Task: estimate the HSE06 ΔSCF on r²SCAN+rVV10 geometries result for an O atom (in a molecule with no bond to the surface; bonded to H and C; accepting an H bond from O, donating an H bond to O) of intact adsorbed BuOH on amorphous SiO2 with 4.1 OH groups/nm² (coverage 0.69 per nm²) (remark: its lab check passed, but had no case like this; one small patch, and a learned potential made the glass; the surface is metastable, as it has a lower form).
Answer: core-level O 1s binding energy (from the vacuum level of the adsorbate-free surface, calibrated to one measured line) 538.45 eV and core-level O 1s binding-energy shift (relative to the substrate's own line) 0.28 eV

Task: estimate the PBEsol ΔSCF on r²SCAN+rVV10 geometries result for an O atom (bonded to H and C; donating an H bond to F) of intact adsorbed acetic acid on amorphous Al2O3 surface at a coverage of 7.2 F atoms per nm² (coverage 0.90 per nm²) (remark: its lab check passed, but had no case like this; one small patch, and a learned potential made the glass; the surface is metastable, as it has a lower form).
Answer: core-level O 1s binding energy (from the vacuum level of the adsorbate-free surface, calibrated to one measured line) 541.06 eV and core-level O 1s binding-energy shift (relative to the substrate's own line) 3.32 eV

Q: What does r²SCAN ΔSCF on r²SCAN+rVV10 geometries give for an O atom (in ClMoO2; bonded to Mo, and to 3 Mo of the surface; one of 2 alike) of reacted MoO2Cl2 (split into ClMo (on Mo), 2 × O (on Mo) and Cl (on Mo)) on adsorbate-free Mo (110) facet (coverage 0.89 per nm²) (remark: its lab check passed, but had no case like this; other products may be lower)?
A: The core-level O 1s binding energy (from the Fermi level, calibrated to one measured line) is 530.48 eV.

Q: What does HSE06 ΔSCF on r²SCAN+rVV10 geometries give for a surface O atom (bonded to 2 Hf, and to B of the adsorbate; 1.8 Å below the adsorbate-free surface's top heavy atom) beside intact adsorbed BF3 on amorphous HfO2 with 6.7 OH per nm² (coverage 0.84 per nm²) (remark: its lab check passed, but had no case like this; one small patch, and a learned potential made the glass; a bond of the surface opens)?
A: The core-level O 1s binding energy (from the vacuum level of the adsorbate-free surface, calibrated to one measured line) is 535.66 eV and the core-level O 1s binding-energy shift (relative to the substrate's own line) is 1.31 eV.

Task: estimate the PBEsol ΔSCF on r²SCAN+rVV10 geometries result for an O atom (bonded to C) of intact adsorbed CO on clean amorphous InGaZnO4 surface (coverage 0.86 per nm²) (remark: its lab check passed, but had no case like this; one small patch, and a learned potential made the glass; a bond of the surface opens).
Answer: core-level O 1s binding energy (from the vacuum level of the adsorbate-free surface, calibrated to one measured line) 536.74 eV and core-level O 1s binding-energy shift (relative to the substrate's own line) 0.66 eV

Q: What does PBEsol ΔSCF on r²SCAN+rVV10 geometries give for an O atom (in C9H24NO3Si, which has no bond to the surface; bonded to C and Si; one of 3 alike) of reacted (3-aminopropyl)triethoxysilane (turned into C9H24NO3Si (with H from the slab, with no bond to the surface)) on ruthenium (0001) bearing a complete H adlayer in the fcc positions (coverage 0.63 per nm²) (remark: its lab check passed, but had no case like this; other products may be lower; the hole is probably overscreened in this small cell)?
A: The core-level O 1s binding energy (from the Fermi level, calibrated to one measured line) is 533.39 eV.